Q: What does hybrid DFT (HSE06) give for the (100) face of HfNb2Si2 (P4/mbm, tetragonal) (3.4 Å thick) (remark: doubtful: it includes the strain energy of another functional's geometry)?
A: The specific surface energy is 2.93 J/m2.

Task: estimate the HSE12 result for the (010) face of ordered Mg0.5Cd0.5S (Pna21, orthorhombic) (8.1 Å thick) (remark: doubtful: it includes the strain energy of another functional's geometry).
Answer: specific surface energy 0.48 J/m2

Task: estimate the MEAM (force field) result for the (0001) face of MnNi3 (P63/mmc, hexagonal) (4.0 Å thick).
Answer: specific surface energy 1.53 J/m2

Task: estimate the DFT-PBEsol result for the (10-10) face of AgAl5 (P-3m1, trigonal) (5.0 Å thick).
Answer: specific surface energy 0.97 J/m2